In4Ga3P7 [R3m]
functional: PBEsol
electron effective mass: 0.07 m0

Zr2NiS4 [Cm]
functional: PBEsol+DMFT
maximum PM-phase persistent d-shell moment: 0.016 μ_B
highest instantaneous on-site magnetic moment of the d electrons: 1.004 μ_B

MgZn2In2Se6 [#1], -1% biaxial strain in the (100) plane
functional: HSE06
lattice constant a: 7.139 Å
lattice parameter b: 7.052 Å
lattice constant c: 7.753 Å
crystal density: 4.893 g cm⁻³
mean NN distance: 2.495 Å
shortest bond length from Zn to its first coordination sphere: 2.390 Å

CdLaZnIn2 [#107]
functional: SevenNet-0 (machine-learned potential)
lowest q = 0 optical phonon frequency ν_opt (minus sign if imaginary): 24.16 cm^-1

CdIn4P4Se [R3m]
functional: PBEsol
electron effective mass: 0.04 m0

LuIrCoIn [#216]
functional: r2SCAN
remark: without LO-TO splitting
maximum zone-center phonon frequency (no LO-TO splitting): 180 cm^-1

Pb4CGe3 [#115]
functional: rev-vdW-DF2
lowest q = 0 optical phonon frequency ν_opt (minus sign if imaginary): 18.80 cm^-1

ordered In0.25Ga0.75Sb [#115]
functional: OFR2
heat of formation: -0.17 eV atom⁻¹

TiMoP2 [#164]
functional: RPA@r²SCAN
heat of formation: -0.87 eV atom⁻¹

Ag3BiS4 [#121]
functional: HSE06
remark: doubtful
computed lowest direct band-gap energy E_dir: 0.244 eV

LiScPtSi [#216]
functional: PBEsol
mean atomic volume: 14.4 Å3/atom

K3AgO2 [#72]
functional: revM11
computed band gap: 7.89 eV